Computed values

We ran r²SCAN+D3(BJ) on As at the O position in VOF$_{2}$ [No. 14] (1 in 8) and found that its M$_{tot}$ per cell is 11 μ_B and its maximum local spin moment is 1.608 μ_B.

When the (001) surface of BeAs2 [P21/c] (11.0 Å film) is calculated with HSE06, the surface formation energy is 0.96 J/m².

When the neutral Tl vacancy in TlHSnF$_{6}$ [No. 1] (36-atom cell) is calculated with PBEsol, the M$_{tot}$ per cell is 1 μ_B and the maximum local spin moment is 0.290 μ_B.

When the (110) CrMo$_{3}$ surface [No. 123] (4.3 Å film) is calculated with r2SCAN (remark: doubtful), the N(E) within ~0.2 eV of E$_{F}$ is 1.105 states/eV per atom.

We ran MS-B86bl on MnCaF$_{6}$ [No. 225] (remark: doubtful) and found that its hole effective mass m$_{h}$* harmonically averaged over directions is 5.830 m_0.

We ran HSE06 on Cd$_{2}$RaP$_{2}$ [No. 139] and found that its length of lattice vector a is 4.307 angstrom, its c is 13.87 angstrom, its volumetric mass density is 6.623 g cm⁻³, its average distance from each atom to its closest neighbor is 2.872 angstrom and its shortest nearest-neighbor distance is 2.701 angstrom.

We ran HSE06 on Rb$_{2}$TeBr$_{6}$ [No. 87] and found that its mean atomic volume is 37.1 Å³ per atom.

We ran MS-PBEl on the (0001) AgPt$_{2}$Te$_{3}$ surface [No. 164] (10.3 Å film) and found that its work function φ is 4.59 eV.

We ran PBEsol on a neutral In vacancy in InAl4N5 [Imm2] (50-atom cell) and found that its M$_{tot}$ per cell is 3 μ_B and its maximum local spin moment is 0.513 μ_B.

When Se at the Br position in PdBr$_{2}$ [No. 136] (6.25% Se) is calculated with LDA, the N(E) within ~0.4 eV of E$_{F}$ is 0.537 states/eV per atom.

We ran optB86b-vdW on the neutral Ge vacancy (site 2 of 11) in Ge$_{11}$Si$_{5}$ [No. 156] (48-atom cell) and found that its theoretical gap between the highest occupied and lowest unoccupied levels is 0.000 eV.

We ran SevenNet-l3i5 (machine-learned potential) on GaAg$_{8}$ [No. 139] and found that its incompressibility is 86 GPa.

We ran r2SCAN on the (001) GaBi$_{3}$O$_{6}$ surface [No. 14] (12.2 Å film) and found that its theoretical lowest direct bandgap is 2.571 eV.

We ran HSE06 on the (110) ZnCoRuTa surface [No. 216] (8.5 Å film) and found that its N(E) within ~0.2 eV of E$_{F}$ is 0.431 states/eV per atom.

We ran HSE06 on the (001) Ca$_{2}$SiS$_{4}$ surface [No. 70] (11.2 Å film) and found that its surface formation energy is 0.39 J/m².

When Mg at the Ag position in AgC$_{2}$N$_{3}$ [No. 62] (1 in 8) is calculated with TASK, the theoretical largest E$_{g}$ near the Fermi energy is 2.145 eV and the theoretical gap between the highest occupied and lowest unoccupied levels is 1.124 eV.

When the neutral Mn vacancy in PdMnP [No. 129] (24-atom cell, from the pure elements) is calculated with HSE06 (remark: doubtful: it includes the strain energy of another functional's geometry), the formation energy E$_{f}$ is 0.44 eV.

When Co substituting for Mn (site 2 of 3) in Mn4CrO8 [C2/m] (1 in 8) is calculated with PBEsol (remark: not the ground state), the N(E) within ~0.4 eV of E$_{F}$ is 0.394 states/eV per atom, the degree of spin polarisation around E$_{F}$ is 0.59 %, the M$_{tot}$ per cell is 31.23 μ_B and the maximum local spin moment is 3.765 μ_B.

We ran PBEsol on Fe3Ga2 [R-3m] and found that its E$_{form}$ is -0.13 eV per atom.

We ran SCAN on SrGeH$_{6}$ [No. 166] and found that its mean atomic volume is 10.1 Å³ per atom.

We ran HSE06 on a neutral Ir vacancy in Ca2IrB [R3m] (28-atom cell, from the pure elements) (remark: doubtful: it includes the strain energy of another functional's geometry) and found that its formation energy E$_{f}$ is 2.24 eV.

We ran r2SCAN on the (110) GaCa$_{5}$ surface [No. 123] (5.3 Å film) and found that its N(E) within ~0.2 eV of E$_{F}$ is 0.905 states/eV per atom.

When L12 SnPt$_{3}$ is calculated with BEEF-vdW, the N(E) within ~0.4 eV of E$_{F}$ is 0.357 states/eV per atom.

When the neutral Cd vacancy in Zn$_{2}$CdSe$_{3}$ [No. 119] (30-atom cell, from the pure elements) is calculated with HSE06 (remark: doubtful: it includes the strain energy of another functional's geometry), the formation energy E$_{f}$ is 4.15 eV.